DFT results

With r2SCAN meta-GGA, we obtain for Ba3Sc2ZrO9 (No. 164) an electronic DOS in a window of about ±0.4 eV centered on the Fermi energy of 0.806 states/eV per atom.
With SOGGA, we obtain for ordered W0.75Mo0.25Ge0.5Si1.5 (No. 12) an electronic DOS in a window of about ±0.4 eV centered on the Fermi energy of 0.154 states/eV per atom.
With r2SCAN+rVV10, we obtain for substitutional Zn on the Mg site in Sr4Mg3 (No. 65) (substituted fraction x = 1/12) an electronic DOS in a window of about ±0.4 eV centered on the Fermi energy of 1.015 states/eV per atom.
With HSE06 hybrid DFT, we obtain for substitutional vanadium on the Zr site in ZrTiZnGa (No. 119) (substituted fraction x = 1/8) an electronic DOS in a window of about ±0.4 eV centered on the Fermi energy of 0.564 states/eV per atom.